DFT results

gas-phase electron-impact dissociative ionization e + LaCl2I → LaClI⁺ + Cl + 2e by ωB97M-V//ωB97X-D3(BJ) (remark: not checked against measurements) => reaction threshold energy from thermochemistry at 0 K 11.29 eV
decomposition of adsorbed CH3N(CH)CH to adsorbed CH3NCH and adsorbed CH on the Ir(111) surface by harmonic transition-state theory on RPBE//rev-vdW-DF2 => log10(k1/s⁻¹), forward step, T = 200 °C 1.9, log10(k1/s⁻¹), forward step, T = 300 °C 3.9, log10(k1/s⁻¹), forward step, T = 400 °C 5.2, 300 °C reverse rate constant per site at unit coverages, log10(k/s⁻¹) -1.3
initially bare Si0.5Ge0.5(100), with buckled dimers (p(2×2)), after adsorbing 6.5 HF per nm², removal of one surface atom as SiF4(g), 1.23 nm² supercell by rev-vdW-DF2//r2SCAN+rVV10 (remark: not checked against measurements; a rebuilt layer, which a real surface needn't reach; an upper bound; one random arrangement of the alloy) => minimum removal energy over the sites sampled, any ligands coming from the surface 1.31 eV
CH3NH2(ads) → CH3(ads) + NH2(ads) on mixed-terminated (Ni/Si) NiSi(111) by harmonic transition-state theory on rev-vdW-DF2 (remark: this method missed its lab check on barriers) => log10(k1/s⁻¹), forward step, T = 200 °C -2.2, log10(k1/s⁻¹), forward step, T = 300 °C 0.8, log10(k1/s⁻¹), forward step, T = 400 °C 3.0, 300 °C reverse rate constant per site at unit coverages, log10(k/s⁻¹) -11.0, log10 of the reaction probability per gas-surface collision at 300 °C -3.8
reaction Cu(cod)* → Cu* + cod* on Cu(111), cod: 1,5-cyclooctadiene by rev-vdW-DF2 => Cu–C distance in the transition state, breaking bond 3.76 angstrom, imaginary frequency of the transition state (magnitude, rigid slab) 38 cm⁻¹, net charge on the adsorbate at the saddle point (Bader partitioning) 0.01 e, E_ZPE(TS) − E_ZPE(IS) -0.06 eV
a shorted capacitor of polar (Pca21) Hf0.5Zr0.5O2 (001) between Ti-ended TiN(111) electrodes, 8 cation planes thick, ordered alloy, rock-salt TiN strained to fit the film, abrupt single-domain model, polarization counted from cubic fluorite, with 1/2 O added for each outermost cation at its top interface, polarized toward the top interface, at the interface that the polarization points away from by r2SCAN+rVV10 (remark: not checked against measurements) => interfacial O–Ti contact density (O in the film, Ti in the electrode) 22.7 per nm², shortest O(film)–Ti(electrode) distance 2.07 angstrom, interatomic distance averaged over O(film)···Ti(electrode) contacts 2.16 angstrom, interfacial Zr–Ti contact density (Zr in the film, Ti in the electrode) 13.9 per nm², shortest Zr(film)–Ti(electrode) distance 2.90 angstrom, interatomic distance averaged over Zr(film)···Ti(electrode) contacts 3.47 angstrom
additional H atom in a-Ti35Si22N43, in one cell, at the highest saddle of the easiest endless path, with nearby atoms Si 1.89, Ti 2.20, Ti 2.37, Ti 2.49, Ti 2.78 Å away by DFT (r2SCAN) (remark: a learned potential made the glass) => net Bader charge of the hydrogen atom -0.48 e, approximate volume change per added H atom 1.6 Å^3, change in the cell's magnetic moment on adding H 0.49 μB, max. host atom displacement (Si moves most) 0.49 angstrom
cubic SrTiO3 [Pm-3m], Nb on Ti's site, with the pure elements as reservoirs by r2SCAN with HSE06 band edges (remark: not checked against measurements) => formation energy with the Fermi level at midgap 0.00 eV, stable charge state q at midgap EF 1 e
free-standing (101)-oriented film of polar orthorhombic HfO2 (Pmn21, 6 cation layers thick), indexed on a 3.4 × 5.1 × 3.8 Å cell, with 1 × (OH⁻ added on the positive face and H⁺ added on the negative face) per 26 Å² cell, faces named by its polarization as cut by HSE06 on r2SCAN+rVV10 geometries (remark: not checked against measurements; the film left that phase as it relaxed, and what it became depends on the search; sensitive to the arrangement of H) => vacuum level on the side the polarization points toward minus that on the opposite side 0.51 eV
interstitial H at the coincidence interface of B20 CoSi(001) with O-terminated α-quartz SiO2(0001), preferred interstitial site, one solute in every 1.54 nm², 8:7 surface cells coincident, 0° twist, SiO2 lattice strained by 2.9% and 1.8% by DFT (r2SCAN) (remark: not checked against measurements; an idealized interface, with no sites tried inside the SiO2; the partner has distorted; the host has moments that may be an artifact; the interface was relaxed in a higher electronic state) => ΔE_seg (bulk interstitial reference in CoSi, negative = segregation favored) -1.26 eV
amorphous In-Ga-Zn oxide (In:Ga:Zn = 3:1:2), Zn atom (bonded to 4 O; 3.44 Å from the defect) at an O vacancy (charge +2; the missing O was bonded to 2 In and 1 Ga; nearest metals In at 2.3 Å, In at 2.4 Å, Ga at 2.6 Å, Zn at 3.4 Å and Ga at 3.5 Å) by DFT (r2SCAN) (remark: not checked against measurements; a learned potential made the glass; without the cell's charged background, about 0.2 eV higher per unit of positive charge; with the core hole its sign may differ) => initial-state ΔBE(Zn 1s) vs. the Zn mean in the defect-free film 0.28 eV, Zn 1s binding energy shift in the initial-state approximation, relative to the same atom without the defect 0.02 eV
Sn3Hf5 [P63/mcm], at the r2SCAN equilibrium geometry by HSE06 + Boltzmann transport with a constant mean free path (remark: the same calculation in r2SCAN missed its lab check) => apparent carrier concentration from the magnitude of the mean Hall coefficient at 295 K 1.34 ×10²² cm⁻³, Hall mobility per nanometre of carrier mean free path (T = 295 K) 1.67 cm² V⁻¹ s⁻¹